First-principles data

- VMo4Si3 (I4/mcm): DFT (r2SCAN) mean formation energy of a set of vacancies 1.88 eV
- ZrHf3C2 (R-3m, no. 166): r²SCAN+rVV10 calculated density 10.87 g cm⁻³, signed distance to the hull of all other phases (positive above) 20 meV per atom, cohesive energy (E_coh) 7.68 eV/atom, total DOS at the Fermi energy 0.31 per eV per atom
- Ti6In2O (Fm-3m): DFT (r2SCAN) bulk elastic modulus 136 GPa
- W3Ti (Fm-3m, no. 225), dilute limit of Ta doping: DFT (r2SCAN) solution energy of Ta -0.20 eV, enthalpy of solution of Ta at saturation -0.06 eV, ΔV per Ta atom 2.1 Å³
- In8ZrSi7O28 (Cm): B3LYP atomic volume 12.7 Å3/atom
- Bi4Ba3Li4 (Immm, no. 71): r²SCAN+rVV10 mean formation energy of a set of vacancies 1.18 eV
- ZnLaCsTe3 (Cmcm, no. 63): DFT (r2SCAN) magnetic moment 0.00 Bohr magnetons per atom
- Cd4TeS3 (P-43m): r²SCAN+rVV10 calculated density 5.13 g cm⁻³, signed distance to the hull of all other phases (positive above) 33 meV per atom, cohesive energy (E_coh) 2.82 eV/atom
- pseudowollastonite-type SrGeO3 (C2/c), neutral O vacancy, O-rich: hybrid DFT (HSE06) defect formation enthalpy ΔHf 3.30 eV
- VZrSi(001) slab (P4/nmm, no. 129), slab: large: the study of adsorption in HSE06+D4 (starting from r²SCAN's structures) O adsorption energy (HSE06+D4) -1.787 eV
- Dy4Ni3Ge (Pmm2), (001) surface: DFT (r2SCAN) adsorption energy of intact NH3 (r²SCAN) -0.82 eV
- Be2AuRh (Fm-3m, no. 225): DFT (r2SCAN) bulk elastic modulus 199 GPa
- Bi2O2Te (I4/mmm): r²SCAN+rVV10 calculated density 9.58 g cm⁻³, signed distance to the hull of all other phases (positive above) -32 meV per atom, cohesive energy (E_coh) 3.68 eV/atom
- Ti4SiN3(20-23) slab (P63/mmc, no. 194): DFT (r2SCAN) surface energy 1.98 J/m2
- Pt7CuN16 (R-3, no. 148): DFT (r2SCAN) atomic volume 9.3 Å3/atom
- Hg24Zn7TaSe32 (I-42m): r²SCAN+rVV10 (remark: the magnetic order is undecided) largest site-resolved magnetic moment 0.84 μB, magnetization 0.00 T, magnitude of the spin polarization at the Fermi level 0.00 %, magnetic energy difference ΔE = E_other − EFM (lowest-energy other order) -1 meV per magnetic atom